Simulation summary

- wurtzite GaN [P63mc], Li on Ga's site next to Zn on Ga's site, net spin 1 μB at charge 0 and 2 μB at charge -1, in a metastable form at charge -1: DFT-r2SCAN (remark: the spin is unsure; from an extrapolated curve; such barriers missed their lab check, and real ones can be far lower) nonradiative electron capture barrier in the Marcus approximation, charge state 0 before capture 0.16 eV, activation barrier for capture of a hole at charge -1, Marcus model 0.44 eV
- reaction Ru(cymene)(chd)(g) → Ru(s) + cymene(g) + C6H6(g) + H2(g), chd: 1,3-cyclohexadiene, cymene: p-cymene: CCSD(T) with measured sublimation enthalpies enthalpy change of the reaction at 298 K -0.64 eV
- reaction intermediate of RhCl(CO)2 + SiF4 → RhF(CO)2 + SiClF3 (ligand exchange, gas phase), 2S+1 = 1, both reactant-side and product-side bonds present: PW6B95-D3(BJ)//ωB97X-D3(BJ) (remark: not checked against measurements) enthalpy change from the free reactants at 298 K -6.5 kJ mol⁻¹
- amorphous In-Ga oxide (In:Ga = 1:1), O atom (bonded to 3 In and 1 Ga; 3.32 Å from the defect) at an O vacancy with one H 2.1 Å away (charge -1; as H on metal; the missing O was bonded to 1 In and 2 Ga; the metals nearest to the vacant site are Ga at 1.4 Å, In at 1.7 Å, Ga at 2.5 Å, Ga at 3.4 Å and Ga at 3.4 Å): DFT-r2SCAN (remark: such values missed their lab check; a learned potential made the glass; the structure isn't a minimum in HSE06; metals trap two of the electrons, and in HSE06 such forms are almost never as stable as charge +1) ¹⁷O quadrupolar coupling constant C_Q -3.74 MHz, η (EFG) 0.43